Relaxed structures from a DFT study of Ta(NtBu)(NEt2)3 adsorbed on bare Pd(111)

They can include metastable forms and reference structures, such as a clean host or a free molecule. Learned potentials proposed many of the starting structures, and made any amorphous part.

A slab (C16H39N4Pd100Ta), relaxed in r2SCAN+rVV10 with the first 50 atoms held:
160
Lattice="13.7546 0 0 -6.8773 11.9119 0 0 0 31" pbc="T T F"
Pd 0 1.589 5
Pd 2.751 1.589 5
Pd 5.502 1.589 5
Pd 8.253 1.589 5
Pd 11.004 1.589 5
Pd -1.375 3.971 5
Pd 1.376 3.971 5
Pd 4.127 3.971 5
Pd 6.878 3.971 5
Pd 9.629 3.971 5
Pd -2.751 6.354 5
Pd 0 6.354 5
Pd 2.751 6.354 5
Pd 5.502 6.354 5
Pd 8.253 6.354 5
Pd -4.126 8.736 5
Pd -1.375 8.736 5
Pd 1.376 8.736 5
Pd 4.127 8.736 5
Pd 6.878 8.736 5
Pd -5.502 11.118 5
Pd -2.751 11.118 5
Pd 0 11.118 5
Pd 2.751 11.118 5
Pd 5.502 11.118 5
Pd 1.376 0.795 7.246
Pd 4.127 0.795 7.246
Pd 6.878 0.795 7.246
Pd 9.629 0.795 7.246
Pd 12.38 0.795 7.246
Pd 0 3.177 7.246
Pd 2.751 3.177 7.246
Pd 5.502 3.177 7.246
Pd 8.253 3.177 7.246
Pd 11.004 3.177 7.246
Pd -1.375 5.559 7.246
Pd 1.376 5.559 7.246
Pd 4.127 5.559 7.246
Pd 6.878 5.559 7.246
Pd 9.629 5.559 7.246
Pd -2.751 7.942 7.246
Pd 0 7.942 7.246
Pd 2.751 7.942 7.246
Pd 5.502 7.942 7.246
Pd 8.253 7.942 7.246
Pd -4.126 10.324 7.246
Pd -1.375 10.324 7.246
Pd 1.376 10.324 7.246
Pd 4.127 10.324 7.246
Pd 6.878 10.324 7.246
Pd -1.365 2.365 9.469
Pd 1.387 2.374 9.475
Pd 4.139 2.375 9.471
Pd 6.897 2.37 9.46
Pd 9.646 2.37 9.465
Pd -2.728 4.756 9.459
Pd 0.021 4.764 9.472
Pd 2.764 4.762 9.477
Pd 5.513 4.751 9.472
Pd 8.27 4.754 9.471
Pd -4.112 7.14 9.465
Pd 4.14 7.141 9.466
Pd 6.893 7.134 9.469
Pd -1.348 7.159 9.502
Pd 1.399 7.156 9.497
Pd -5.478 9.524 9.467
Pd -2.71 9.511 9.512
Pd 0.01 9.51 9.55
Pd 2.749 9.531 9.53
Pd 5.516 9.518 9.459
Pd -6.867 11.901 9.469
Pd -4.104 11.903 9.471
Pd -1.35 11.901 9.467
Pd 1.404 11.885 9.518
Pd 4.112 11.881 9.522
Pd 0.039 1.57 11.738
Pd 2.775 1.579 11.735
Pd 5.524 1.584 11.713
Pd 8.279 1.586 11.714
Pd 11.046 1.571 11.717
Pd -1.331 3.943 11.722
Pd 1.41 3.946 11.743
Pd 9.661 3.947 11.719
Pd 4.152 3.954 11.739
Pd 6.91 3.957 11.724
Pd -2.721 6.314 11.677
Pd 0.055 6.319 11.732
Pd 2.782 6.323 11.746
Pd 5.541 6.314 11.724
Pd 8.28 6.33 11.73
Pd -4.102 8.718 11.723
Pd 4.16 8.686 11.693
Pd 6.926 8.712 11.71
Pd -5.468 11.107 11.728
Pd -2.728 11.12 11.721
Pd 5.549 11.103 11.714
Pd 0.017 11.126 11.768
Pd -1.33 8.717 11.935
Pd 1.397 8.712 11.875
Pd 2.765 11.076 11.988
H 5.039 9.261 13.505
H -2.918 6.379 13.669
H 11.234 1.192 13.807
H 6.526 1.958 13.755
H 4.25 0.644 13.889
H 3.51 8.376 13.928
H 8.586 0.954 13.997
H -0.292 6.848 14.039
N -1.332 8.669 14.043
H -3.447 8.578 14.11
H -2.753 10.193 14.068
N 2.583 10.982 14.096
Ta 0.467 10.007 14.248
C 4.281 9.062 14.296
C -2.63 9.202 14.51
C 9.333 0.46 14.62
C -2.312 6.346 14.598
C -1.131 7.303 14.586
C 10.581 1.333 14.691
H 10.277 2.382 14.708
H -1.948 5.323 14.705
H 1.803 7.474 14.803
C 3.73 10.374 14.81
H 4.562 11.083 14.815
C 6.445 1.999 14.855
N -0.383 11.431 14.905
C 4.339 0.706 14.985
H 5.811 2.851 15.108
H 4.836 8.536 15.077
H 3.863 1.637 15.302
H 7.44 2.18 15.261
C 5.816 0.707 15.396
H -3.016 6.55 15.407
H -3.084 11.786 15.426
H 8.905 0.387 15.631
H 11.198 1.143 15.571
H -0.797 7.436 15.618
C 1.821 7.826 15.845
N 1.007 9.05 15.927
H 3.409 10.254 15.853
C -2.763 9.291 16.026
H 2.868 8.068 16.059
H -3.736 9.723 16.271
H -1.985 9.93 16.44
H 2.092 5.82 16.522
H -2.705 8.317 16.511
H 0.413 6.335 16.645
C 1.444 6.665 16.764
C 5.906 0.755 16.931
H 0.015 10.293 17.243
H 6.948 0.725 17.256
H 5.46 1.683 17.295
C 0.702 9.454 17.296
H -1.508 11.834 17.387
H 2.384 10.757 17.717
H 1.603 6.911 17.814
H 0.17 8.641 17.808
C 1.914 9.86 18.128
H 2.669 9.072 18.174
H 1.604 10.082 19.151

A slab (C16H39N4Pd100Ta), relaxed in r2SCAN+rVV10 with the first 50 atoms held:
160
Lattice="13.7546 0 0 -6.8773 11.9119 0 0 0 31" pbc="T T F"
Pd 0 1.589 5
Pd 2.751 1.589 5
Pd 5.502 1.589 5
Pd 8.253 1.589 5
Pd 11.004 1.589 5
Pd -1.375 3.971 5
Pd 1.376 3.971 5
Pd 4.127 3.971 5
Pd 6.878 3.971 5
Pd 9.629 3.971 5
Pd -2.751 6.354 5
Pd 0 6.354 5
Pd 2.751 6.354 5
Pd 5.502 6.354 5
Pd 8.253 6.354 5
Pd -4.126 8.736 5
Pd -1.375 8.736 5
Pd 1.376 8.736 5
Pd 4.127 8.736 5
Pd 6.878 8.736 5
Pd -5.502 11.118 5
Pd -2.751 11.118 5
Pd 0 11.118 5
Pd 2.751 11.118 5
Pd 5.502 11.118 5
Pd 1.376 0.795 7.246
Pd 4.127 0.795 7.246
Pd 6.878 0.795 7.246
Pd 9.629 0.795 7.246
Pd 12.38 0.795 7.246
Pd 0 3.177 7.246
Pd 2.751 3.177 7.246
Pd 5.502 3.177 7.246
Pd 8.253 3.177 7.246
Pd 11.004 3.177 7.246
Pd -1.375 5.559 7.246
Pd 1.376 5.559 7.246
Pd 4.127 5.559 7.246
Pd 6.878 5.559 7.246
Pd 9.629 5.559 7.246
Pd -2.751 7.942 7.246
Pd 0 7.942 7.246
Pd 2.751 7.942 7.246
Pd 5.502 7.942 7.246
Pd 8.253 7.942 7.246
Pd -4.126 10.324 7.246
Pd -1.375 10.324 7.246
Pd 1.376 10.324 7.246
Pd 4.127 10.324 7.246
Pd 6.878 10.324 7.246
Pd 4.133 7.132 9.448
Pd 5.523 9.519 9.449
Pd 0.02 0 9.454
Pd 1.39 2.375 9.472
Pd 4.152 2.365 9.463
Pd 6.919 2.351 9.498
Pd 9.615 2.352 9.52
Pd 12.378 2.363 9.472
Pd -2.733 4.749 9.463
Pd 5.511 4.75 9.451
Pd 0.013 4.753 9.473
Pd 2.756 4.75 9.467
Pd 8.271 4.76 9.454
Pd -4.106 7.137 9.472
Pd -1.353 7.144 9.465
Pd 1.388 7.149 9.461
Pd 6.893 7.136 9.471
Pd -5.483 9.524 9.472
Pd -2.733 9.519 9.462
Pd 0.021 9.56 9.518
Pd 2.76 9.556 9.494
Pd -4.096 11.904 9.468
Pd -1.323 11.885 9.516
Pd 4.11 11.894 9.504
Pd 8.271 -0.001 9.718
Pd 0.041 1.58 11.73
Pd 2.766 1.582 11.73
Pd 5.498 1.569 11.699
Pd 11.05 1.584 11.733
Pd -1.338 3.952 11.73
Pd 1.401 3.95 11.744
Pd 4.137 3.955 11.713
Pd 6.896 3.99 11.668
Pd 9.667 3.985 11.701
Pd -2.717 6.326 11.727
Pd 0.03 6.313 11.73
Pd 2.776 6.313 11.718
Pd 5.529 6.329 11.713
Pd 8.29 6.343 11.733
Pd -4.102 8.706 11.727
Pd -1.361 8.683 11.712
Pd 1.387 8.681 11.694
Pd 4.192 8.672 11.663
Pd 6.928 8.707 11.729
Pd -5.469 11.105 11.722
Pd -2.751 11.101 11.708
Pd 5.58 11.097 11.67
Pd 8.267 1.611 12.049
Pd 2.81 11.08 11.987
Pd 0.006 11.067 12.074
H 5.06 11.493 13.533
H -2.674 10.343 13.62
H 5.925 1.91 13.735
H 2.114 8.913 13.741
H 10.708 2.431 13.76
H 6.486 4.454 13.771
H -0.975 8.52 13.828
H 3.858 8.601 13.762
H 8.742 4.034 14.071
N 7.974 2.073 14.222
N 3.25 10.591 14.193
Ta 8.513 0.026 14.333
C 3.04 9.135 14.294
N 0.031 11 14.251
C 6.539 2.389 14.519
H 5.767 9.228 14.456
C 4.623 11.086 14.479
H -2.459 11.89 14.51
C 6.153 3.852 14.635
C -2.409 10.803 14.594
C 10.348 2.785 14.744
C 8.877 3.143 14.703
H 5.063 3.919 14.659
C -0.91 8.82 14.89
H 10.934 3.676 14.979
C -1.019 10.337 15.03
H 6.616 10.643 15.042
H 11.42 0.063 15.114
C 5.652 10.13 15.061
H 0.045 8.455 15.271
H -3.171 10.465 15.301
H 6.24 1.884 15.446
H -1.722 8.322 15.423
H 10.566 2.017 15.487
H 6.548 4.328 15.536
H 2.631 7.446 15.509
H 8.562 3.432 15.713
C 2.879 8.498 15.67
H 5.442 9.846 16.093
H 2.056 8.959 16.22
N 8.94 0.232 16.341
H 3.779 8.538 16.282
C -0.865 10.707 16.51
H 3.515 10.664 16.504
H 7.548 1.768 16.633
H -1.027 11.776 16.657
H 0.133 10.458 16.867
H -1.603 10.162 17.102
C 3.056 11.409 17.135
C 8.237 1.173 17.223
H 10.738 0.185 17.437
H 9.826 2.667 17.41
H 7.608 0.611 17.926
C 9.119 2.123 18.036
H 1.74 10 18.157
C 2.539 10.706 18.388
H 8.478 2.854 18.535
H 9.687 1.607 18.811
H 3.361 10.141 18.834
H 2.168 11.396 19.145

A slab (C16H39N4Pd100Ta), relaxed in r2SCAN+rVV10 with the first 50 atoms held:
160
Lattice="13.7546 0 0 -6.8773 11.9119 0 0 0 31" pbc="T T F"
Pd 0 1.589 5
Pd 2.751 1.589 5
Pd 5.502 1.589 5
Pd 8.253 1.589 5
Pd 11.004 1.589 5
Pd -1.375 3.971 5
Pd 1.376 3.971 5
Pd 4.127 3.971 5
Pd 6.878 3.971 5
Pd 9.629 3.971 5
Pd -2.751 6.354 5
Pd 0 6.354 5
Pd 2.751 6.354 5
Pd 5.502 6.354 5
Pd 8.253 6.354 5
Pd -4.126 8.736 5
Pd -1.375 8.736 5
Pd 1.376 8.736 5
Pd 4.127 8.736 5
Pd 6.878 8.736 5
Pd -5.502 11.118 5
Pd -2.751 11.118 5
Pd 0 11.118 5
Pd 2.751 11.118 5
Pd 5.502 11.118 5
Pd 1.376 0.795 7.246
Pd 4.127 0.795 7.246
Pd 6.878 0.795 7.246
Pd 9.629 0.795 7.246
Pd 12.38 0.795 7.246
Pd 0 3.177 7.246
Pd 2.751 3.177 7.246
Pd 5.502 3.177 7.246
Pd 8.253 3.177 7.246
Pd 11.004 3.177 7.246
Pd -1.375 5.559 7.246
Pd 1.376 5.559 7.246
Pd 4.127 5.559 7.246
Pd 6.878 5.559 7.246
Pd 9.629 5.559 7.246
Pd -2.751 7.942 7.246
Pd 0 7.942 7.246
Pd 2.751 7.942 7.246
Pd 5.502 7.942 7.246
Pd 8.253 7.942 7.246
Pd -4.126 10.324 7.246
Pd -1.375 10.324 7.246
Pd 1.376 10.324 7.246
Pd 4.127 10.324 7.246
Pd 6.878 10.324 7.246
Pd -1.357 2.373 9.481
Pd 1.393 2.372 9.479
Pd 4.146 2.376 9.477
Pd 6.897 2.376 9.48
Pd 9.647 2.377 9.478
Pd -2.731 4.757 9.478
Pd 0.018 4.754 9.478
Pd 2.769 4.757 9.48
Pd 5.522 4.757 9.48
Pd 8.273 4.757 9.483
Pd -4.108 7.137 9.482
Pd -1.359 7.14 9.471
Pd 1.392 7.142 9.471
Pd 4.143 7.137 9.484
Pd 6.896 7.138 9.479
Pd -5.485 9.518 9.477
Pd -2.735 9.521 9.478
Pd 0.019 9.523 9.476
Pd 2.773 9.522 9.48
Pd 5.521 9.519 9.481
Pd -6.861 11.902 9.475
Pd -4.108 11.902 9.475
Pd -1.356 11.904 9.479
Pd 1.396 11.904 9.48
Pd 4.145 11.902 9.48
Pd 0.038 1.559 11.736
Pd 2.802 1.567 11.731
Pd 5.553 1.567 11.741
Pd 8.291 1.566 11.742
Pd 11.035 1.562 11.737
Pd -1.332 3.948 11.744
Pd 1.417 3.949 11.743
Pd 4.173 3.949 11.741
Pd 9.663 3.949 11.741
Pd 6.918 3.951 11.743
Pd -2.715 6.345 11.736
Pd 0.035 6.338 11.722
Pd 2.795 6.341 11.736
Pd 5.55 6.338 11.744
Pd 8.288 6.336 11.745
Pd -4.09 8.722 11.742
Pd -1.332 8.728 11.733
Pd 1.414 8.731 11.734
Pd 4.171 8.721 11.746
Pd 6.918 8.714 11.747
Pd -5.46 11.086 11.733
Pd -2.706 11.095 11.737
Pd 0.042 11.102 11.744
Pd 2.791 11.1 11.746
Pd 5.539 11.09 11.744
H 0.381 1.326 13.697
H 2.457 6.223 13.666
H 11.021 3.935 13.814
H -1.832 6.34 13.754
H 3.089 1.989 14.065
H 2.457 0.327 14.156
H 4.166 4.057 14.298
H 4.627 5.763 14.32
H 0.848 6.498 14.353
H 2.135 8.557 14.382
H 5.692 11.524 14.528
H -0.993 2.041 14.565
C 1.901 6.442 14.639
H -3.298 6.888 14.631
C 2.923 1.132 14.736
C -0.094 1.445 14.719
H 9.579 4.517 14.689
C 10.602 4.148 14.814
C -2.282 6.502 14.755
C 4.473 4.883 14.954
H 3.899 0.771 15.067
C 2.391 7.798 15.13
C 13.306 0.051 15.211
H -6.463 11.294 15.226
H -1.672 7.26 15.253
H 3.475 7.826 15.26
H 10.575 3.207 15.368
H 5.437 4.624 15.397
C -2.27 5.18 15.526
N 2.068 5.332 15.536
N 0.8 2.202 15.566
N -0.927 4.681 15.602
C 2.059 1.545 15.918
C 3.43 5.136 16.037
H 1.915 8.065 16.077
H 12.873 0.09 16.214
Ta 0.642 4.076 16.201
H 1.858 0.668 16.549
H 2.633 2.235 16.555
H 3.736 6.002 16.641
H 3.417 4.289 16.733
C -2.825 5.416 16.941
H 9.893 5.757 16.897
H 10.972 4.489 17.516
H -2.233 6.172 17.459
H 0.106 6.634 17.472
H 12.385 2.138 18.248
N 0.661 4.032 18.212
H 1.708 6.586 18.216
H 1.111 1.993 18.357
C 0.639 6.503 18.419
C 0.584 2.76 18.929
C 0.309 5.166 19.059
H 0.345 7.321 19.078
C -0.84 2.278 19.194
H -0.759 5.146 19.319
H 12.922 1.325 19.727
H -1.403 2.992 19.796
H 1.123 2.86 19.883
H 0.86 5.077 20.007

The free adsorbate (C16H39N4Ta), relaxed in r2SCAN+rVV10:
60
C16H39N4Ta
Ta 0.157 -0.006 0.013
C -2.045 2.684 1.956
C -1.482 2.705 0.529
C -2.637 2.799 -0.476
C -0.556 3.915 0.36
N -0.741 1.501 0.288
H -2.665 1.798 2.103
H -2.653 3.572 2.147
H -1.232 2.66 2.683
H -3.208 3.718 -0.328
H -3.31 1.948 -0.357
H -2.248 2.791 -1.496
H -0.158 3.948 -0.656
H 0.283 3.846 1.056
H -1.094 4.846 0.554
C -3.331 -1.303 -0.581
C -2.308 -0.925 -1.644
N -0.928 -1.149 -1.213
C -0.259 -2.262 -1.873
C -0.863 -3.631 -1.577
H -3.154 -0.72 0.326
H -3.259 -2.36 -0.32
H -4.348 -1.099 -0.927
H -2.436 0.13 -1.9
H -2.496 -1.495 -2.563
H 0.796 -2.269 -1.567
H -0.245 -2.098 -2.963
H -0.851 -3.838 -0.506
H -0.304 -4.416 -2.091
H -1.898 -3.684 -1.918
C 3.399 -0.866 -2.269
C 2.96 -0.481 -0.859
N 1.901 0.517 -0.808
C 2.278 1.832 -1.321
C 1.619 2.166 -2.654
H 3.809 -0.005 -2.798
H 2.553 -1.243 -2.848
H 4.172 -1.636 -2.235
H 3.834 -0.129 -0.289
H 2.618 -1.383 -0.331
H 2.002 2.596 -0.589
H 3.37 1.879 -1.424
H 0.532 2.146 -2.542
H 1.909 3.163 -2.996
H 1.89 1.441 -3.422
C 2.006 0.099 3.436
C 0.57 -0.272 3.076
N 0.468 -0.908 1.769
C 0.701 -2.347 1.785
C -0.488 -3.147 2.309
H 2.057 0.553 4.429
H 2.401 0.81 2.708
H 2.655 -0.779 3.436
H -0.047 0.628 3.07
H 0.155 -0.93 3.851
H 0.923 -2.687 0.764
H 1.601 -2.583 2.372
H -0.281 -4.22 2.28
H -0.72 -2.881 3.341
H -1.371 -2.942 1.701

A slab (C16H39N4Pd100Ta), relaxed in rev-vdW-DF2 with the first 50 atoms held:
160
Lattice="13.844 0 0 -6.922 11.9893 0 0 0 31.2015" pbc="T T F"
Pd 0 1.599 5.032
Pd 2.769 1.599 5.032
Pd 5.538 1.599 5.032
Pd 8.307 1.599 5.032
Pd 11.076 1.599 5.032
Pd -1.384 3.997 5.032
Pd 1.385 3.997 5.032
Pd 4.154 3.997 5.032
Pd 6.923 3.997 5.032
Pd 9.692 3.997 5.032
Pd -2.769 6.395 5.032
Pd 0 6.395 5.032
Pd 2.769 6.395 5.032
Pd 5.538 6.395 5.032
Pd 8.307 6.395 5.032
Pd -4.153 8.793 5.032
Pd -1.384 8.793 5.032
Pd 1.385 8.793 5.032
Pd 4.154 8.793 5.032
Pd 6.923 8.793 5.032
Pd -5.538 11.19 5.032
Pd -2.769 11.19 5.032
Pd 0 11.19 5.032
Pd 2.769 11.19 5.032
Pd 5.538 11.19 5.032
Pd 1.385 0.8 7.293
Pd 4.154 0.8 7.293
Pd 6.923 0.8 7.293
Pd 9.692 0.8 7.293
Pd 12.46 0.8 7.293
Pd 0 3.198 7.293
Pd 2.769 3.198 7.293
Pd 5.538 3.198 7.293
Pd 8.307 3.198 7.293
Pd 11.075 3.198 7.293
Pd -1.384 5.595 7.293
Pd 1.385 5.595 7.293
Pd 4.154 5.595 7.293
Pd 6.923 5.595 7.293
Pd 9.692 5.595 7.293
Pd -2.769 7.994 7.293
Pd 0 7.994 7.293
Pd 2.769 7.994 7.293
Pd 5.538 7.994 7.293
Pd 8.307 7.994 7.293
Pd -4.153 10.391 7.293
Pd -1.384 10.391 7.293
Pd 1.385 10.391 7.293
Pd 4.154 10.391 7.293
Pd 6.923 10.391 7.293
Pd -1.375 2.381 9.529
Pd 1.394 2.391 9.535
Pd 4.164 2.391 9.531
Pd 6.939 2.387 9.521
Pd 9.706 2.386 9.525
Pd -2.748 4.788 9.518
Pd 0.018 4.795 9.531
Pd 2.779 4.793 9.538
Pd 5.546 4.784 9.532
Pd 8.321 4.787 9.53
Pd -4.142 7.188 9.523
Pd 4.164 7.189 9.526
Pd 6.934 7.183 9.53
Pd -5.516 9.588 9.528
Pd 5.55 9.582 9.518
Pd -6.913 11.981 9.53
Pd -4.133 11.981 9.532
Pd -1.361 11.978 9.528
Pd -1.359 7.208 9.562
Pd 1.405 7.205 9.555
Pd -2.73 9.573 9.575
Pd 0.005 9.574 9.615
Pd 2.764 9.596 9.589
Pd 1.41 11.962 9.581
Pd 4.136 11.959 9.581
Pd -2.747 6.365 11.742
Pd 0.034 1.583 11.809
Pd 2.789 1.591 11.803
Pd 5.556 1.595 11.781
Pd 8.328 1.597 11.783
Pd 11.112 1.584 11.784
Pd -1.347 3.973 11.79
Pd 1.414 3.975 11.814
Pd 4.175 3.983 11.809
Pd 6.95 3.986 11.793
Pd 9.718 3.976 11.788
Pd 0.05 6.364 11.798
Pd 2.795 6.37 11.815
Pd 5.571 6.36 11.794
Pd 8.328 6.375 11.8
Pd 4.182 8.75 11.759
Pd -4.133 8.777 11.792
Pd 6.964 8.773 11.782
Pd -5.508 11.181 11.801
Pd -2.749 11.193 11.793
Pd 5.577 11.18 11.782
Pd 1.404 8.773 11.944
Pd 0.012 11.2 11.851
Pd -1.34 8.774 12.03
Pd 2.775 11.155 12.076
H 5.05 9.309 13.603
H -2.809 6.271 13.757
H 11.249 1.278 13.919
H 6.526 1.954 13.885
H 4.258 0.615 14.036
H 3.509 8.438 14.048
H 8.626 0.96 14.109
H -0.27 6.896 14.159
H -3.459 8.605 14.222
N -1.336 8.713 14.16
H -2.773 10.236 14.189
N 2.591 11.06 14.203
C 4.291 9.127 14.406
Ta 0.464 10.065 14.357
C -2.643 9.238 14.631
C 9.376 0.461 14.739
C -2.283 6.364 14.737
C -1.119 7.346 14.709
C 10.617 1.346 14.836
H 10.294 2.394 14.93
H 1.822 7.523 14.921
C 3.752 10.454 14.907
H 4.593 11.165 14.889
C 6.461 1.987 14.994
H -1.896 5.362 14.977
N -0.393 11.488 15.035
C 4.358 0.676 15.137
H 4.853 8.604 15.198
H 5.822 2.84 15.264
H 7.468 2.174 15.391
C 5.843 0.686 15.538
H 3.877 1.612 15.462
H -3.056 6.625 15.473
H -3.109 11.828 15.588
H 11.263 1.11 15.693
H -0.784 7.493 15.747
H 8.937 0.372 15.753
C 1.836 7.878 15.969
N 1.018 9.106 16.046
H 3.445 10.353 15.965
H 2.888 8.125 16.189
C -2.784 9.32 16.152
H -3.768 9.749 16.394
H 2.116 5.863 16.646
H -2.725 8.337 16.639
H -2.007 9.965 16.579
H 0.423 6.374 16.771
C 1.46 6.712 16.891
C 5.946 0.731 17.078
H 6.999 0.717 17.398
H 5.486 1.658 17.45
C 0.716 9.518 17.419
H 0.014 10.355 17.365
H -1.501 11.873 17.542
H 2.401 10.841 17.825
H 0.19 8.697 17.944
H 1.62 6.958 17.95
C 1.93 9.942 18.249
H 2.694 9.152 18.31
H 1.613 10.179 19.276

A slab (C16H39N4Pd100Ta), relaxed in vdW-DF2 with the first 50 atoms held:
160
Lattice="14.4602 0 0 -7.2301 12.5229 0 0 0 32.5903" pbc="T T F"
Pd 0 1.671 5.256
Pd 2.892 1.671 5.256
Pd 5.784 1.671 5.256
Pd 8.676 1.671 5.256
Pd 11.569 1.671 5.256
Pd -1.445 4.175 5.256
Pd 1.447 4.175 5.256
Pd 4.339 4.175 5.256
Pd 7.231 4.175 5.256
Pd 10.123 4.175 5.256
Pd -2.892 6.68 5.256
Pd 0 6.68 5.256
Pd 2.892 6.68 5.256
Pd 5.784 6.68 5.256
Pd 8.676 6.68 5.256
Pd -4.338 9.184 5.256
Pd -1.445 9.184 5.256
Pd 1.447 9.184 5.256
Pd 4.339 9.184 5.256
Pd 7.231 9.184 5.256
Pd -5.784 11.688 5.256
Pd -2.892 11.688 5.256
Pd 0 11.688 5.256
Pd 2.892 11.688 5.256
Pd 5.784 11.688 5.256
Pd 1.447 0.836 7.618
Pd 4.339 0.836 7.618
Pd 7.231 0.836 7.618
Pd 10.123 0.836 7.618
Pd 13.015 0.836 7.618
Pd 0 3.34 7.618
Pd 2.892 3.34 7.618
Pd 5.784 3.34 7.618
Pd 8.676 3.34 7.618
Pd 11.569 3.34 7.618
Pd -1.445 5.844 7.618
Pd 1.447 5.844 7.618
Pd 4.339 5.844 7.618
Pd 7.231 5.844 7.618
Pd 10.123 5.844 7.618
Pd -2.892 8.349 7.618
Pd 0 8.349 7.618
Pd 2.892 8.349 7.618
Pd 5.784 8.349 7.618
Pd 8.676 8.349 7.618
Pd -4.338 10.854 7.618
Pd -1.445 10.854 7.618
Pd 1.447 10.854 7.618
Pd 4.339 10.854 7.618
Pd 7.231 10.854 7.618
Pd 4.348 2.495 9.948
Pd 7.248 2.494 9.934
Pd 10.136 2.489 9.937
Pd 13.022 2.482 9.946
Pd -2.87 4.998 9.931
Pd 0.021 5.011 9.946
Pd 8.69 4.999 9.95
Pd -4.33 7.506 9.935
Pd 4.349 7.505 9.936
Pd 7.24 7.503 9.949
Pd -5.762 10.016 9.945
Pd 5.794 10.011 9.93
Pd -7.224 12.512 9.95
Pd -4.314 12.511 9.949
Pd 1.454 2.496 9.956
Pd 2.901 5.007 9.959
Pd 5.791 4.995 9.954
Pd -1.416 7.537 9.988
Pd 1.473 7.54 9.981
Pd -2.843 9.992 10.001
Pd 2.869 10.032 10.029
Pd -1.41 12.503 9.952
Pd 1.464 12.484 10.019
Pd 4.304 12.481 10.01
Pd 0.003 9.995 10.082
Pd -2.871 6.645 12.237
Pd 4.358 9.134 12.237
Pd 0.036 1.648 12.332
Pd 11.604 1.644 12.29
Pd 2.915 1.657 12.323
Pd 5.809 1.657 12.285
Pd 8.695 1.662 12.285
Pd -1.402 4.145 12.305
Pd 1.48 4.148 12.337
Pd 10.151 4.146 12.305
Pd 4.362 4.154 12.334
Pd 7.258 4.16 12.314
Pd 0.066 6.642 12.304
Pd 5.815 6.643 12.319
Pd 2.922 6.655 12.338
Pd 8.697 6.657 12.321
Pd -4.319 9.162 12.299
Pd 7.267 9.164 12.299
Pd -5.753 11.675 12.323
Pd -2.868 11.683 12.3
Pd 5.818 11.671 12.297
Pd 0.015 11.675 12.451
Pd -1.381 9.158 12.646
Pd 1.461 9.168 12.566
Pd 2.884 11.644 12.721
H 5.03 9.774 14.344
H -2.628 6.582 14.384
H 11.551 1.367 14.606
H 6.717 1.941 14.617
H 4.472 0.527 14.783
H 8.973 0.967 14.821
H -0.206 7.348 14.915
H 3.572 8.928 14.902
H -3.464 8.996 14.931
N -1.333 9.14 14.882
H -2.822 10.626 14.924
N 2.632 11.587 14.937
Ta 0.457 10.567 15.136
C 4.349 9.633 15.192
C -2.679 9.637 15.35
C -2.216 6.718 15.394
C -1.08 7.755 15.433
C 9.715 0.489 15.453
C 10.96 1.396 15.532
H 4.646 11.687 15.623
C 6.675 1.977 15.711
H 10.621 2.426 15.669
H -1.811 5.75 15.703
C 3.81 10.986 15.665
H 1.869 8.005 15.825
N -0.439 11.996 15.787
C 4.571 0.614 15.869
H 6.045 2.824 15.994
H 4.944 9.174 15.988
H 7.68 2.161 16.091
H -3.047 6.967 16.054
H 4.073 1.538 16.178
C 6.068 0.666 16.281
H -3.178 12.302 16.337
H 11.622 1.147 16.363
H 9.291 0.42 16.463
H -0.805 7.891 16.479
H 3.513 10.915 16.719
C 1.863 8.391 16.849
N 1.016 9.628 16.871
C -2.859 9.698 16.884
H 2.898 8.658 17.084
H -3.847 10.113 17.099
H -2.11 10.339 17.347
H -2.808 8.714 17.352
H 2.107 6.381 17.578
H 0.434 6.928 17.699
C 6.162 0.73 17.833
C 1.472 7.241 17.807
H 7.205 0.748 18.159
H 5.677 1.641 18.191
C 0.695 10.087 18.247
H -0.041 10.877 18.165
H -1.568 12.401 18.298
H 2.332 11.496 18.581
H 0.221 9.269 18.803
H 1.641 7.507 18.851
C 1.901 10.611 19.056
H 2.688 9.861 19.162
H 1.571 10.892 20.06
